At the GGA-PBEsol level, interstitial He at the 1/2⟨110⟩ 60° dislocation in Pt (platinum) (space group Fm-3m) (1/2⟨110⟩(111) slip system, dislocation line along ⟨110⟩, one defect every 8.3 Å along the dislocation) shows a distance from He to its nearest atom (in the bulk) of 1.98 Å and a Löwdin charge of He (in the bulk) of 0.09 e.
According to r²SCAN, interstitial He at the C core of the basal 30° Shockley partial in SiC (silicon carbide) (space group P6_3mc) (4H polytype, Burgers vector 1/3⟨1-100⟩, line along ⟨11-20⟩, glide plane (0001), core structure: glide set, with its core atoms paired along the line, one defect per 12.3 Å of line) has a distance from He to its nearest atom (in the bulk, charge 0) of 2.01 Å, a Löwdin charge of He (in the bulk, charge 0) of 0.11 e and a relaxation volume (in the bulk, charge 0) of 3.5 Å³.